Calculated properties

double perovskite Ba₂NiWO₆ by PBE+U -> formation energy per atom -2.53 eV atom⁻¹
beta-GaS by MACE-MPA-0 (a learned potential that was trained on PBE), at its own relaxed structure and not DFT's -> formation energy per atom -0.66 eV atom⁻¹; vs expt.: formation enthalpy = -209.3 kJ/mol (298 K)